Q: What does DFT (r2SCAN) give for an O atom (bonded to 2 In and 1 Ga; 3.18 Å from the defect) at an O vacancy holding two H (charge 0; as two H on metals; the missing O was bonded to 3 Zn; nearest metals Zn at 1.6 Å, Zn at 2.1 Å, Zn at 2.3 Å, Zn at 3.1 Å and In at 3.7 Å) in melt-quenched amorphous InGaZnO$_4$ (quench rate 270 K/ps) (remark: not checked against measurements; a learned potential made the glass; with the core hole its sign may differ)?
A: The ΔE$_B$(O 1s, initial state) with respect to the pristine-film O average is -0.12 eV and the initial-state ΔBE(O 1s) vs. the same atom without the defect is 0.01 eV.